DFT results

compound	space group	case	theory	remark	result
SrMgCu2	#194	neutral Mg on the Cu site (Mg_Cu), 32-atom host supercell	GGA-PBEsol	-	density of states within about 0.4 eV of the Fermi level 0.481 states/eV per atom
Sn2AsTe	#160	-	r²SCAN	-	density of states within about 0.4 eV of the Fermi level 0.429 states/eV per atom
TiTaCo3Cu	#160	neutral vacancy on the Ti sublattice (V_Ti), 24-atom host supercell	HSE	-	density of states within about 0.4 eV of the Fermi level 0.520 states/eV per atom; spin polarisation near the Fermi level 3.28 %; net spin moment of the cell 13.98 μB; largest spin moment on one atom 1.964 μB
A15 Nb3Sb	-	neutral vacancy on the Sb sublattice (V_Sb), 32-atom host supercell	optB88-vdW	-	density of states within about 0.4 eV of the Fermi level 0.986 states/eV per atom
TiAg2Cu3Al4	#8	neutral vacancy on the Ag sublattice (V_Ag) (11-fold site), 30-atom host supercell	GGA-PBEsol	-	density of states within about 0.4 eV of the Fermi level 0.535 states/eV per atom
Sc6O5	#12	-	OFR2	-	density of states within about 0.4 eV of the Fermi level 0.480 states/eV per atom
C15 TaV2	#227	substitutional Cd impurity at the Ta site (Cd_Ta), 1 out of 8	LDA	-	density of states within about 0.4 eV of the Fermi level 1.016 states/eV per atom
La2Zn4GaAl3	#115	neutral vacancy on the Al sublattice (V_Al) (5-fold site), 30-atom host supercell	HSE	-	density of states within about 0.4 eV of the Fermi level 0.316 states/eV per atom
CuMn2S4	Fd-3m	N substituting for S, 12.5% N	GAM	-	density of states within about 0.4 eV of the Fermi level 0.386 states/eV per atom; spin polarisation near the Fermi level 40.99 %; net spin moment of the cell 12.82 μB; largest spin moment on one atom 3.388 μB
θ-Al2Cu	I4/mcm	Cd substituting for Cu, 12.5% Cd	HSE	-	density of states within about 0.4 eV of the Fermi level 0.286 states/eV per atom
Sc2InN	#63	neutral vacancy on the N sublattice (V_N), 32-atom host supercell	MS-PBEl	-	density of states within about 0.4 eV of the Fermi level 0.585 states/eV per atom
Nb2WCo9	P4/mmm	Mo substituting for Nb, 1 in 8	r2SCAN+SOC	-	density of states within about 0.4 eV of the Fermi level 0.784 states/eV per atom
Ti3Ir2Ge3	#189	substitutional Al impurity at the Ge site (Al_Ge), 1 out of 9	LDA	-	density of states within about 0.4 eV of the Fermi level 0.636 states/eV per atom
Ba2SrAg2	#127	neutral vacancy on the Ag sublattice (V_Ag), 30-atom host supercell	optB88-vdW	-	density of states within about 0.4 eV of the Fermi level 0.819 states/eV per atom
Y2ScGa9	P4/mmm	Tb substituting for Y, 1 in 4	r²SCAN	-	density of states within about 0.4 eV of the Fermi level 0.447 states/eV per atom; spin polarisation near the Fermi level -20.60 %; net spin moment of the cell 5.83 μB; largest spin moment on one atom 6.021 μB
LiFePb2O6	#146	-	LDA	-	density of states within about 0.4 eV of the Fermi level 0.323 states/eV per atom; spin polarisation near the Fermi level -66.31 %; largest spin moment on one atom 1.340 μB
Al3N2As	P3m1	-	HSE	-	density of states within about 0.4 eV of the Fermi level 0.067 states/eV per atom
Zn2Cu2Sn3SiP8	C2	-	HSE	-	density of states within about 0.4 eV of the Fermi level 0.299 states/eV per atom
TaNb3W8	Cm	-	GGA-PBEsol	-	density of states within about 0.4 eV of the Fermi level 0.453 states/eV per atom; shear modulus (Hill average) 121.9 GPa; Young's modulus (Hill average) 318.7 GPa; highest zone-centre vibration of the computed cell 263.1 cm⁻¹; energy of mixing from TaW2 and NbW2 in the Cmcm structure 0.314 meV/atom; Poisson's ratio (Hill average) 0.308
TaW2Mo	#216	neutral Mo on the W site (Mo_W) (next to 4 Mo and 4 W), 32-atom host supercell	HSE12s	-	density of states within about 0.4 eV of the Fermi level 0.386 states/eV per atom
diindium sulfide (In2S)	#166	-	optB88-vdW	-	density of states within about 0.4 eV of the Fermi level 0.338 states/eV per atom
Hf5Si3	P63/mcm	Fe substituting for Si, 5.56% Fe	LDA	-	density of states within about 0.4 eV of the Fermi level 0.594 states/eV per atom; net spin moment of the cell 0.069 μB; largest spin moment on one atom 0.058 μB
Hf2Ti3Al2C3	R3m	-	v2-sregTM	-	density of states within about 0.4 eV of the Fermi level 0.328 states/eV per atom
Sc9Al3N2	P-3m1	Cd substituting for Al (site 2 of 2), 1 in 6	LDA	-	density of states within about 0.4 eV of the Fermi level 0.749 states/eV per atom
Ba2InGa3	#69	neutral vacancy on the In sublattice (V_In), 24-atom host supercell	LDA	-	density of states within about 0.4 eV of the Fermi level 0.648 states/eV per atom
PtPdAg14	#38	neutral Pt on the Ag site (Pt_Ag) (site 5 of 7), 32-atom host supercell	HSE	-	density of states within about 0.4 eV of the Fermi level 0.275 states/eV per atom
Ta3Ge2	#127	neutral C interstitial (C_i), 30-atom host supercell	r2SCAN+D3(BJ)-ATM	-	density of states within about 0.4 eV of the Fermi level 0.495 states/eV per atom
Re3As7	Im-3m	Sn substituting for As (next to 1 As and 3 Re), 1 in 28	OFR2	-	density of states within about 0.4 eV of the Fermi level 0.418 states/eV per atom
Pd3Au3Ag	#176	neutral Ag on the Pd site (Ag_Pd), 28-atom host supercell	r²SCAN	doubtful: the average over energy may be far from the value at the Fermi level itself, and can even change the other way	density of states within about 0.4 eV of the Fermi level 0.485 states/eV per atom
TiSnS2Se2	#8	neutral vacancy on the Se sublattice (V_Se) (site 3 of 3), 36-atom host supercell	r²SCAN	-	density of states within about 0.4 eV of the Fermi level 0.318 states/eV per atom
Pt11Al5	#10	substitutional Ir impurity at the Pt site (Ir_Pt) (site 1 of 7), 1 out of 22	HSE	-	density of states within about 0.4 eV of the Fermi level 0.293 states/eV per atom
1T-niobium(IV) sulfide	-	substitutional Zn impurity at the Nb site (Zn_Nb), x_Zn = 11.1%	rVV10	-	density of states within about 0.4 eV of the Fermi level 0.472 states/eV per atom